First-principles data

DFT (PBE) gives WMoCSi (space group Pmm2, no. 25) a lattice parameter a of 2.943 Å, a unit-cell parameter b of 3.060 Å, a c of 5.772 Å, a calculated density of 10.22 g/cc, a mean nearest-neighbor separation of 2.290 Å and a distance from molybdenum to the closest atom in its first coordination shell of 2.211 Å.
DFT (PBEsol) predicts that NbZrO4 (space group P4/mmm, no. 123) (+1.2% [110] uniaxial strain) has a lattice parameter a of 3.569 Å, a c of 4.958 Å, a calculated density of 6.527 g/cc, a mean nearest-neighbor separation of 2.161 Å, a distance from oxygen to the closest atom in its first coordination shell of 2.156 Å and a longest center-to-vertex distance in the O coordination polyhedron of 2.542 Å.